| crystal | symmetry | theory | remark | result |
|---|---|---|---|---|
| magnesium chloride/bismuth oxyiodide heterobilayer | - | r²SCAN+rVV10 with HSE06 band edges | - | electron barrier from the lower sheet into the upper 3.00 eV |
| Ga2GeSe | I-42d | r²SCAN+rVV10 | - | formation energy -0.3 eV per atom |
| ordered Hf0.5Ti0.5N | R-3m | r²SCAN | - | strain at the best match to 4H-SiC(0001) that keeps its symmetry 1.3 %; smallest cell that fits 4H-SiC(0001) within 2% 8 Å²; strain at the best simple match to 4H-SiC(0001) that keeps its symmetry 1.3 %; strain at the best simple match to 4H-SiC(0001) 1.3 % |
| titanium nitride (100) [Fm-3m] on top of boron subphosphide (10-11) [R-3m] | - | r²SCAN+rVV10 | - | shortest distance across 2.23 Å; interface dipole -3.12 eV |
| titanium disilicide (010) [Fddd] on top of BeO2H2(001) [P2_12_12_1], fit 3 | - | r²SCAN+rVV10 | this method failed a lab check: work of separation | work of separation 0.943 J/m² |
| Ru3W on amorphous SiO2 | - | r²SCAN | a learned potential made the glass | effective work function 4.22 eV; work function of the parted electrode 4.36 eV; unrelaxed work of separation 1.06 J/m² |
| Ir(001) on Ti-ended PbTiO3(100) (tetragonal perovskite structure) | - | r²SCAN+rVV10 | - | spacing 1.71 Å |
| aluminum nitride (10-10) [P6_3mc] on top of sodium bromide (100) [Fm-3m] | - | r²SCAN+rVV10 | - | work of separation 0.740 J/m²; shortest distance across 2.35 Å; interface dipole 1.12 eV |